First-principles data

Crystal, Symmetry, Theory, Result
FeSi-type RuSi, P213, Boltzmann equation in r2SCAN, "relative coherence contribution to the lattice thermal conductivity at 300 K (BTE, r2SCAN) 1.05 %; ratio of largest to smallest principal lattice thermal conductivity at 300 K from the phonon Boltzmann equation at the r²SCAN level 1.00; κ_lat along the lowest-conductivity axis (T = 300 K, BTE, r²SCAN) 16.02 W m⁻¹ K⁻¹; mean fractional phonon linewidth ⟨Γ/ω⟩ at T = 300 K from r²SCAN 0.7 %; Tr(κL)/3 at 300 K from DFT (r2SCAN) and the Boltzmann transport equation 16.02 W m⁻¹ K⁻¹"
Bi2OS2, No. 12, Boltzmann equation in r2SCAN+rVV10, "relative coherence contribution to the lattice thermal conductivity at 300 K (BTE, r2SCAN) 8.00 %; ratio of largest to smallest principal lattice thermal conductivity at 300 K from the phonon Boltzmann equation at the r²SCAN level 4.50; κ_lat along the lowest-conductivity axis (T = 300 K, BTE, r²SCAN) 1.01 W m⁻¹ K⁻¹; average frequency-normalised phonon linewidth at 300 K (Boltzmann transport, r2SCAN) 3.90 %; Tr(κL)/3 at 300 K from DFT (r2SCAN) and the Boltzmann transport equation 2.34 W m⁻¹ K⁻¹"